Computed values

With rMS-RPBEl, we obtain for N<sub>C</sub> (site 2 of 2) in Si<sub>8</sub>C<sub>7</sub>Ge (space group F-43m) (1 out of 28) (remark: doubtful: it includes the strain energy of another functional's geometry) a substitution energy E<sub>sub</sub> of -0.01 eV.
Calculations on a (110) film of ordered W<sub>0.5</sub>Mo<sub>0.5</sub>Pt<sub>2</sub> (~8 Å thick, outermost Mo replaced by Ti) with PBEsol yield a calculated bandgap of 0.00 eV.
Calculations on a (001) film of Ti<sub>2</sub>As (~14 Å thick, outermost Ti replaced by Zr) with LDA yield a work function Φ of 3.59 eV.
With HISS, we obtain for ordered Mg<sub>0.4</sub>Cd<sub>0.6</sub>S (11-20) (space group R-3m) (5.6 Å thick) (remark: doubtful: it includes the strain energy of another functional's geometry) a surface energy per unit area of 0.96 J m⁻².
Calculations on Cs<sub>3</sub>Tl<sub>2</sub>GaO<sub>6</sub> (space group C2/m) with SevenNet-0 (machine-learned potential) yield a cell volume per atom of 17.7 Å^3/atom.
With MACE-MPA-0 (machine-learned potential), we obtain for ordered Rb<sub>2</sub>KAs<sub>0.5</sub>P<sub>0.5</sub> (space group C2/m) a cell volume per atom of 40.3 Å^3/atom.
Calculations on Pd<sub>2</sub>Ni<sub>6</sub>N (space group Fm-3m) with SevenNet-l3i5 (machine-learned potential) yield a lowest q = 0 optical phonon frequency ν<sub>opt</sub> (minus sign if imaginary) of 61.11 1/cm.
With SCAN+rVV10, we obtain for Cr<sub>Ag</sub> (site 1 of 2) in silver orthothiophosphate (space group Pmn2<sub>1</sub>) (1 out of 12) (remark: doubtful: it includes the strain energy of another functional's geometry) a substitution energy E<sub>sub</sub> of 0.04 eV.
Calculations on Li<sub>Si</sub> (site 1 of 2) in 4H-carborundum (space group P6<sub>3</sub>mc) (1 out of 16) with HSE06 (remark: doubtful: a hybrid seldom loses a moment, so this one has probably kept a false state from its start) yield a calculated largest eigenvalue gap in the neighborhood of the Fermi level of 1.715 eV, a calculated HOMO-LUMO gap of 0.000 eV, a net spin magnetic moment per cell of 0.000 μ_B and a largest on-site spin moment of 0.001 μ_B. As measured, undoped SiC (4H, P63mc) has a band gap of 3.26 eV (indirect).
Calculations on Ga<sub>Pt</sub> (site 1 of 3) in PtPdSi (space group Pm) (1 out of 12) with HSE06 yield a substitution energy E<sub>sub</sub> of 2.15 eV.
Calculations on silver aluminum diselenide (10-10) (space group R-3m) (4.3 Å thick) with TASK (remark: doubtful) yield a work function Φ of 5.32 eV.
With TASK, we obtain for a sheet of Al<sub>2</sub>B<sub>4</sub>N<sub>5</sub>P (space group R3) (1-layer slab) (remark: doubtful) an ionization potential (IP) of 5.39 eV.
With PBEsol, we obtain for ordered Ta<sub>2</sub>NbMo<sub>0.5</sub>W<sub>0.5</sub>Co<sub>2</sub> (space group Amm2) a density of electronic states g(E) within roughly 0.4 eV on either side of the Fermi level of 0.929 states/eV per atom, a Γ-point frequency of the computational cell's topmost phonon branch of 344.7 1/cm and a ΔH<sub>mix</sub> relative to Ta<sub>2</sub>NbMoCo<sub>2</sub> (Fmm2) and Ta<sub>2</sub>NbWCo<sub>2</sub> (Fmm2) of -0.282 meV/atom.
With MACE-MPA-0 (machine-learned potential), we obtain for FeCo5Pd (space group R3m) a lowest q = 0 optical phonon frequency ν<sub>opt</sub> (minus sign if imaginary) of 53.09 1/cm.
With r2SCAN, we obtain for neutral V<sub>Ti</sub> in Ti<sub>2</sub>Pt<sub>2</sub>Pd (space group P4/mbm) (30-atom supercell) a density of electronic states g(E) within roughly 0.4 eV on either side of the Fermi level of 0.670 states/eV per atom.
With r2SCAN, we obtain for the (100) surface of Ca5LaN4 (space group C2/m) (7.6 Å film) a surface energy per unit area of 0.64 J m⁻².